Rh(111)/Pca2_1-Hf0.5Zr0.5O2(111)/Rh(111) junction in short circuit, 6 cation planes thick, ordered alloy, fcc Rh strained to fit the film, abrupt single-domain model, polarization counted from cubic fluorite, with 1/2 O removed for each outermost cation at its top interface / PBEsol on r2SCAN+rVV10 geometries (remark: not checked against measurements; such voltages were far off in lab checks, mostly with the wrong sign) / (φn^top − φn^bottom)/e at zero displacement field: -0.21 V
hydroxylated monoclinic HfO2(-111) with 2.3 terminal and 2.3 bridging OH/nm², reaction O-Si(OEt)3* + H2O → O-Si(OH)(OEt)2* + EtOH (co-reactant's ligand exchange; following O-H* + Si(OEt)4 → O-Si(OEt)3* + EtOH; the grafted Si is bonded to two O of the surface), A = 1.31 nm² per surface cell / HSE06-D3(BJ)//r2SCAN+rVV10 (remark: not checked against measurements) / E_ads before reaction (negative = bound): -1.29 eV / overall reaction energy at the best site found, separated reactants to separated products: 0.11 eV
amorphous In2O3, one H2O molecule / r2SCAN+rVV10 (remark: not checked against measurements; a learned potential made the glass; for the intact gas, which may also react with the glass; in some cells the energy may include a settling of the glass, or a lower site may be missing) / E_sol (most stable site, vs. free gas, < 0 if bound, median of 5 cells): -0.16 eV / dissolution energy at the most favorable site including zero-point energy (referenced to the free gas, negative for binding, median across 5 cells): -0.09 eV
InGaZnO4 with an amorphous structure, In atom (bonded to 6 O; 3.96 Å from the defect) at an O vacancy (charge +2; the missing O was bonded to 4 Zn; nearest metals Zn at 2.3 Å, Zn at 2.4 Å, Zn at 2.4 Å, Zn at 3.3 Å and Zn at 3.4 Å) / DFT (r2SCAN) (remark: not checked against measurements; a learned potential made the glass; without the cell's charged background, about 0.2 eV higher per unit of positive charge; with the core hole its sign may differ) / In 1s binding energy shift in the initial-state approximation, relative to the In mean in the pristine film: -0.20 eV / defect-induced initial-state shift in the In 1s binding energy of the same atom: 0.06 eV
amorphous mixed oxide of indium, gallium and zinc in the atomic proportions 4:1:1, O atom (bonded to 3 In and 1 Zn at 1.99 to 2.34 Å), quenched structure 6, no defects / r2SCAN with semicore states (remark: such values missed their lab check; a learned potential made the glass) / ¹⁷O NMR quadrupolar coupling parameter C_Q: 2.51 MHz
amorphous In-Ga oxide (In:Ga = 1:2), O atom (bonded to 3 In; 3.41 Å from the defect) at an O vacancy (charge +2; the missing O was bonded to 2 Ga; nearest metals Ga at 2.2 Å, Ga at 2.7 Å, Ga at 2.9 Å, In at 3.4 Å and In at 3.5 Å) / DFT (r2SCAN) (remark: such values missed their lab check; a learned potential made the glass) / ¹⁷O NMR quadrupolar coupling parameter C_Q: 4.72 MHz / ηQ: 0.22
Al(CH3CH(CH2)CH3)2(acac) adsorbed on Al/Ru-terminated RuAl(110), acac: acetylacetonate / RPBE//rev-vdW-DF2 (remark: the same calculation in rev-vdW-DF2 missed its lab check) / adsorption energy ΔE_ads (exothermic negative): 0.61 eV / formation energy relative to Al(s), CH4(g), H2O(g) and H2(g): 11.53 eV
amorphous In-Ga oxide (In:Ga = 1:5), O atom (bonded to 1 In and 2 Ga; 2.97 Å from the defect) at an O vacancy holding one H (charge -1; as H on metal; the missing O was bonded to 3 Ga; nearest metals Ga at 1.4 Å, Ga at 1.9 Å, Ga at 2.0 Å, Ga at 3.2 Å and Ga at 3.5 Å) / HSE06 on r2SCAN geometries (remark: such values missed their lab check; a learned potential made the glass; metals trap two of the electrons, and in HSE06 such forms are almost never as stable as charge +1) / ¹⁷O NMR quadrupolar coupling parameter C_Q: 5.37 MHz
monoclinic ZrO2 (P21/c), Ti–Ge complex (TiZr–GeZr), charge +1, spin 1/2, about C1 symmetry, nucleus: O with 3 Zr at 2.06 to 2.16 Å, 2.78 Å from the atom with the most spin / hybrid DFT (HSE06) (remark: a lower, rearranged state exists) / principal component of A(¹⁷O) with the smallest absolute value: -0.02 MHz / oxygen-17 hyperfine interaction tensor eigenvalue with the middle absolute value: 0.09 MHz / oxygen-17 hyperfine interaction tensor eigenvalue farthest from zero: -14.6 MHz / core correction A1c to the ¹⁷O Fermi-contact hyperfine coupling: 3.93 MHz
Cu (Fm-3m), pair of substitutional rhodium (replacing copper) and interstitial nitrogen atoms, supercell with 108 lattice sites / DFT (r2SCAN) (remark: not checked against measurements) / binding energy Eb in the most energetically favorable arrangement identified (positive values indicate attraction): 0.118 eV
MgZn3Se4 (P-43m), Sb on Mg's site, an ordered alloy / DD-RSH-CAM / zero-phonon energy for electron capture at a centre of charge +2: 2.40 eV / E_rel (e⁻ capture at q = +2): 0.38 eV / ⟨ħω⟩ (e⁻ capture, initial q = +2): 25 meV / lower bound to the Huang-Rhys S factor for electron capture at a centre in charge state +2: 15.3 / classical electron capture barrier ΔEb (initial charge +2): 2.68 eV / luminescence band maximum for radiative capture of an electron by the defect with charge +2: 2.02 eV
Si(100)-(2×1), with one H on each dimer atom, band of the C-C stretch of CH3 bonded to C (mixed with the C-C stretch of CH2 bonded to C and Si; one mode per cell) at the reacting site after the step Si-H* + Si(nPr)Cl3 → Si-Si(nPr)Cl2* + HCl, 1.2 nm² cell / r2SCAN+rVV10 (remark: not checked against measurements; the product may have lower forms) / IIR per cell (E ⊥ surface): 0.2 km/mol
amorphous gallium zinc oxide with an atomic Ga:Zn ratio of 1:2, Ga atom (bonded to 4 O; 3.02 Å from the defect) at an O vacancy holding one H (charge +1; as H on metal; the missing O was bonded to 1 Ga and 3 Zn; nearest metals Zn at 1.8 Å, Zn at 1.9 Å, Zn at 2.8 Å, Ga at 3.0 Å and Zn at 3.2 Å) / DFT (r2SCAN) (remark: such values missed their lab check; a learned potential made the glass; includes a lasting rearrangement of the glass) / ⁷¹Ga quadrupole coupling constant (C_Q): 16.8 MHz / ηQ: 0.60
gas-phase dissociative ionization e⁻ + Co(MeCp)(chd) → Co(MeCp) + chd⁺ + 2 e⁻, chd: 1,3-cyclohexadiene / B2GP-PLYP-D3(BJ)//ωB97X-D3(BJ) (remark: not checked against measurements; the double hybrid and the other functionals disagree) / thermochemical threshold at 0 K: 11.68 eV
O dangling bond (backed by one Si) with added OH near the interface of SiO2 on Si0.75Ge0.25(001) strained to Si, distance from interface 1 into the amorphous SiO2: 5.4 Å / HISS (remark: one site in one model; the site was built around H, so may be tight; a lower structure may be missing; not checked against measurements) / passivation reaction energy (exothermic negative), exchanging atoms with O2 and H2 gas molecules, Fermi level at mid-gap of Si0.75Ge0.25: -1.06 eV / energy of passivation by H2O with release of 1/2 H2 (exothermic if negative), Fermi level at mid-gap of Si0.75Ge0.25: 1.70 eV
regular (non-defect) N atom near the Si4O5N2-on-Si(001) interface, 0.6 Å into the Si from interface 1, total charge +1, reaction: H in a bond of the channel → H on the interface's N / r2SCAN + transition-state theory with a kT/h prefactor (remark: one path at one site in one model; not checked against measurements) / log10 of the forward rate constant (s⁻¹) from the ZPE-corrected barrier at 125 °C: -3.5 / log10 of the forward rate constant (s⁻¹) from the ZPE-corrected barrier at 400 °C: 3.4
β-Si3N4(0001) with a mixed termination of 6.0 NH and 6.0 Cl per nm², etch step (*N)SiCl3 + HCl(g) → *NH + SiCl4(g) (HCl breaking the last Si-N back bond; once the site has reacted with 2 HCl), simulation cell of 1.50 nm² / r2SCAN+rVV10 (remark: this method missed its lab check on barriers; includes the strain of a crowded layer) / activation energy Ea with respect to the adsorbed reactant state: 1.30 eV / relative TS energy (separated reactants = 0): 1.13 eV / reverse activation energy relative to the adsorbed products: 2.65 eV / max(E_later − E_earlier) over all pairs of states on the reaction pathway, desorption included: 1.30 eV
the aqueous cleavage of the Si-N bond of Si(NH2)2(OH)-NHSiH3 (a cluster model of silicon nitride) by water, 6 further explicit waters, in pure water, associative path / ωB97M-V/SMD//B3LYP-D4 (remark: this method missed its lab check; ωB97M-V's Si-N barriers are far below those from measured etch rates) / effective activation Gibbs energy at 25 °C (maximum rise above the lowest preceding minimum, reactants included): 50.6 kJ/mol / log10 of the pseudo-first-order Eyring rate constant per bond in s⁻¹ at 25 °C in pure water: 3.9
2H-MoS2, vacancy–N complex (VS–NS), 2H, expt. lattice, q = -1, defect point group C_3v / RPBE / interatomic distance d_N–Mo from the defect N, averaged over 3 adjacent Mo atoms: 1.947 Å
Nb3Al (Pm-3n), free-standing [100] NW (diameter 0.59 nm), 8-atom Al2Nb6 repeat unit, axial transport at 300 K / RPBE on rescaled r2SCAN geometries (remark: not checked against measurements; functionals differ widely on its moments) / ballistic conductance at E − EF = -0.2 eV: 3.07 G₀ / ballistic conductance at E − EF = -0.1 eV: 3.49 G₀ / ballistic conductance at E − EF = +0.1 eV: 4.45 G₀ / ballistic conductance at E − EF = +0.2 eV: 3.56 G₀
polar orthorhombic (Pca21) HfO2 with Be on 3.12% of the cation sites and compensating vacancies on 1.56% of the O sites, epitaxial constraint: polar phase (111), biaxial strain +2%, orientation of lowest energy for this phase, 1 SQS, Hf31BeO63 / HSE06 on r2SCAN+rVV10 geometries (remark: not checked against measurements) / HOMO offset relative to the polar Pca2_1 film, with levels aligned at the anions: 0.00 eV / CBM relative to the polar Pca21 film's CBM, anion-aligned: 0.00 eV
fluorinated bixbyite Y2O3(111) surface (3.1 bridging F/nm²), Mo atom (in ClMoO2; bonded to 2 O and Cl, and to O of the surface) of reacted MoO2Cl2 (split into ClMoO2 (on O and Y) and Cl (on Y)), areal coverage of 0.52 per square nanometer / PBEsol ΔSCF on r2SCAN+rVV10 geometries (remark: not checked against measurements; other products may be lower; less sure, as electrons probably drifted into a level that the hole pulls down; less sure for a transition metal in a compound) / binding-energy shift ΔEB of the Mo 3d5/2 level from that of Mo bound to 2 O and 2 Cl in gaseous MoO2Cl2: -2.21 eV
dissociation of Si3H8* into SiH3SiH2* and SiH3* on the Si-terminated NbSi2(10-12) slab precovered by N(CH3)2 at 3.9 per nm², in-plane cell area 1.53 nm² / harmonic transition-state theory on optB88-vdW//rev-vdW-DF2 (remark: the same calculation in rev-vdW-DF2 missed its lab check on clean surfaces' barriers; the surface itself rearranges; the layer rearranges into a higher form than its reference, and a lower one may exist; any barrier to entering the layer is left out; only an estimate, as no saddle converged) / common logarithm of the reaction probability per surface collision from the gas phase at 300 °C, layer blocking not included: -13.0
hydroxylated α-Al2O3(0001), with 15.3 bridging OH per nm², band of the rock of CH3 bonded to N (mixed with the bend of OH bonded to two Al; the 2nd highest in wavenumber of 3 such; 2 modes per cell) at the reacting site before the step O-H* + O-SiMe2(NMe2)* → (O)2SiMe2* + HNMe2 (earlier: SiMe2(NMe2)2 binds at O-H and loses NMe2 as HNMe2), 1.4 nm² cell / r2SCAN+rVV10 (remark: not checked against measurements) / IIR per cell (E ⊥ surface): 2.6 km/mol